compound  case  functional  remark  VBM depth below vacuum [eV]
AlGa5Se6  atomically thin sheet  HSE06@PBE  doubtful  6.24